DFT results

Q: What does GGA-PBEsol give for Pd2GaSb (Pmn21) (fixed Ni2GaSb cell)?
A: The mean distance to the nearest neighbour is 2.473 Å and the mean distance from the Pd site to its 10 nearest neighbours is 2.647 Å.

Task: estimate the GGA-PBEsol result for ordered Na0.75Li0.25S (P3m1) ((0001) biaxial strain, ε∥ = +2%, ε⊥ = 0).
Answer: mean distance to the nearest neighbour 2.506 Å, shortest distance from Na to its first shell of neighbours 2.778 Å and longest distance from Na to its first shell of neighbours 2.947 Å

Task: estimate the GGA-PBE result for InScN2 (P-4m2) (on the lattice of InGaN2).
Answer: mean distance to the nearest neighbour 2.060 Å and mean distance from the Sc site to its 4 nearest neighbours 2.042 Å

Q: What does GGA-PBEsol give for Fe3B (Cmcm) (fixed Re3B cell)?
A: The mean distance to the nearest neighbour is 2.204 Å and the mean distance from the Fe site to its 2 nearest neighbours is 2.206 Å.

Q: What does GGA-PBEsol give for a two-dimensional (2D) nanosheet of SnCdSSe (biaxial strain ε∥ = +1.6%)?
A: The mean distance to the nearest neighbour is 2.553 Å, the height between the outermost atoms is 2.681 Å, the shortest distance from Cd to its first shell of neighbours is 2.490 Å and the longest distance from Cd to its first shell of neighbours is 2.593 Å.

Task: estimate the PBE+D3(BJ) result for HfSSe (P3m1) (shear strain of +4.5% between the [1-100] and [0001] directions).
Answer: mean distance to the nearest neighbour 2.580 Å, shortest distance from S to its first shell of neighbours 2.537 Å and longest distance from S to its first shell of neighbours 2.540 Å

Q: What does GGA-PBEsol give for TiPdGe (P-62m) (-3% biaxial strain in the (0001) plane, other dimensions held)?
A: The mean distance to the nearest neighbour is 2.490 Å, the shortest distance from Ti to its first shell of neighbours is 2.643 Å and the longest distance from Ti to its first shell of neighbours is 2.954 Å.

Q: What does GGA-PBEsol give for ordered CdScAl0.5Ga0.5O4 (Pm) (fixed Mg2Sc2AlGaO8 cell)?
A: The mean distance to the nearest neighbour is 1.909 Å and the mean distance from the Cd site to its 4 nearest neighbours is 2.082 Å.

Q: What does GGA-PBEsol give for Li2AlGa2As (P3m1) (+3% biaxial strain in the (10-10) plane, other dimensions held)?
A: The mean distance to the nearest neighbour is 2.682 Å, the shortest distance from Li to its first shell of neighbours is 2.789 Å and the longest distance from Li to its first shell of neighbours is 3.162 Å.

Task: estimate the PBE+D3(BJ) result for ordered NbW0.5Mo0.5S4 (Pmm2) (uniaxially strained by +3% along [100], zero transverse strain).
Answer: mean distance to the nearest neighbour 2.425 Å, shortest distance from S to its first shell of neighbours 2.405 Å and longest distance from S to its first shell of neighbours 2.465 Å

Q: What does GGA-PBEsol give for ordered GaP0.5Sb0.5 (P-4m2) ((001) biaxial strain, ε∥ = +1.5%, ε⊥ = 0)?
A: The mean distance to the nearest neighbour is 2.484 Å, the shortest distance from Sb to its first shell of neighbours is 2.615 Å and the longest distance from Sb to its first shell of neighbours is 2.615 Å.

Q: What does GGA-PBEsol give for InGa2Al3N6 (P3m1) (uniaxially strained by -3% along [0001], zero transverse strain)?
A: The mean distance to the nearest neighbour is 1.901 Å, the shortest distance from Al to its first shell of neighbours is 1.863 Å and the longest distance from Al to its first shell of neighbours is 1.919 Å.